Computed values

## InGa3Te4 (I-42m)
r²SCAN results
remark: doubtful: it includes the strain energy of another functional's geometry
energy of mixing ΔE_mix (reference states: InTe and GaTe, both in space group I4/mcm): 30.81 meV per atom